DFT results

Fe2CrCSn in P4/mmm (-2% biaxial strain in the (001) plane) was studied in DFT-r2SCAN, where its density of states within about 0.2 eV of the Fermi energy equals 0.627 states/eV per atom, its spin polarisation near the Fermi level equals -28.88 % and its highest spin moment of any atom equals 2.150 μB.
Within DFT-r2SCAN, RbCuScF6 in P312, no. 149 (keeping the RbCuAlF6 lattice) (remark: doubtful: the average over energy may be far from the value at the Fermi level itself, and can even change the other way) is found to have a density of states within about 0.2 eV of the Fermi energy of 0.615 states/eV per atom.
Within WC, Ge4SiC5 in Cm (+1.5% uniaxial strain along [010], other dimensions held) (remark: doubtful) is found to have a density of states within about 0.2 eV of the Fermi energy of 0.099 states/eV per atom.
Within DFT-PBEsol, Ba2Cu3Se2Te2 in I4/mmm, no. 139 is found to have a density of states within about 0.2 eV of the Fermi energy of 0.157 states/eV per atom.